Within PBEsol, an ultrathin sheet of titanium(IV) telluride is found to have a workfunction of 4.8 eV.
An ultrathin sheet of GeSeTe was studied in vdW-DF-cx (remark: doubtful), where its workfunction equals 5.3 eV.
Within LDA, an ultrathin sheet of NbMoS₄ (+4% biaxial strain in its plane) is found to have a workfunction of 6.4 eV.
Within LDA, an ultrathin sheet of OsReO₆ (remark: doubtful) is found to have a workfunction of 6.2 eV.
Within r²SCAN+rVV10, an ultrathin sheet of ordered GeS₁.₅Te₀.₅ (-0.8% biaxial strain in its plane) is found to have a workfunction of 5.3 eV.
An ultrathin sheet of TaSSe (+3% uniaxial strain along a shortest lattice vector, other dimensions held) was studied in PBEsol (remark: doubtful), where its workfunction equals 5.8 eV.
Within PBEsol, an ultrathin sheet of zirconium silicon telluride (+3% uniaxial strain along a shortest lattice vector) is found to have a workfunction of 4.8 eV.
An ultrathin sheet of H₂CoO₂ (spins 120° order) was studied in rev-vdW-DF2, where its workfunction equals 2.2 eV.
Within WC, a sheet of VOCl (+2.4% biaxial strain in its plane) is found to have a workfunction of 5.4 eV.
Within r2SCAN, an ultrathin sheet of ZrSnSe₄ (+0.5% biaxial strain in its plane) is found to have a workfunction of 6.2 eV.
Within PBEsol+D3(BJ), a sheet of Au3Ga3Se4Te2 (remark: doubtful) is found to have a workfunction of 5.1 eV.
An ultrathin sheet of GeInGaTe₄ was studied in HSE06 (remark: doubtful: this k-mesh is coarse for a metal), where its workfunction equals 5.4 eV.
Within r2SCAN, a sheet of TaS2 is found to have a workfunction of 5.1 eV.
An ultrathin sheet of ordered NbS₁.₅Te₀.₅ was studied in HSE06 (remark: doubtful), where its workfunction equals 6.0 eV.
An ultrathin sheet of TiSSe (+1% uniaxial strain in its plane, at right angles to a shortest lattice vector) was studied in PBEsol (remark: doubtful), where its workfunction equals 5.4 eV.
A sheet of SnMoS4 was studied in PBEsol, where its workfunction equals 5.8 eV.
An ultrathin sheet of ordered CdSe₀.₅Te₀.₅ was studied in rMS-RPBEl, where its workfunction equals 4.7 eV.
An ultrathin sheet of TaMoS₂Se₂ (+4% uniaxial strain along a shortest lattice vector) was studied in r2SCAN (remark: doubtful), where its workfunction equals 6.0 eV.
Within HSE12s, an ultrathin sheet of GeGa₂Se₄ (remark: doubtful: this k-mesh is coarse for a metal) is found to have a workfunction of 5.4 eV.
Within r2SCAN, a sheet of WReSeS3 (+1% uniaxial strain along a shortest lattice vector) (remark: doubtful) is found to have a workfunction of 4.2 eV.
Within LDA, a sheet of HfTaS2Se2 is found to have a workfunction of 5.2 eV.
Within r²SCAN-L, an ultrathin sheet of HfZrTaS₆ (remark: doubtful) is found to have a workfunction of 5.2 eV.
A sheet of SnGeBi4Se8 (+2% biaxial strain in its plane) was studied in r²SCAN+rVV10 (remark: doubtful), where its workfunction equals 5.8 eV.
A sheet of ZrSnTeS3 was studied in TASK (remark: doubtful), where its workfunction equals 5.5 eV.
Within LDA, an ultrathin sheet of MoReS₄ (+4.5% biaxial strain in its plane) is found to have a workfunction of 4.7 eV.
A sheet of HfZrS2Te2 (+1.5% uniaxial strain in its plane, at right angles to a shortest lattice vector) was studied in PBEsol, where its workfunction equals 5.1 eV.
A sheet of FeCoPI (+2% biaxial strain in its plane) was studied in optB88-vdW (remark: doubtful), where its workfunction equals 3.2 eV.
Within rev-vdW-DF2, an ultrathin sheet of SnSeTe (+1% biaxial strain in its plane) is found to have a workfunction of 5.7 eV.
Within PBEsol, an ultrathin sheet of CrSbS₄ (remark: not the ground state) is found to have a workfunction of 6.1 eV.
An ultrathin sheet of PdNb₂S₆ was studied in r2SCAN, where its workfunction equals 5.7 eV.
Within PBEsol, a sheet of TiSn3Se8 (-0.75% uniaxial strain in its plane, at right angles to a shortest lattice vector) is found to have a workfunction of 5.7 eV.
An ultrathin sheet of HfSnTeS₃ was studied in PBEsol (remark: doubtful), where its workfunction equals 5.6 eV.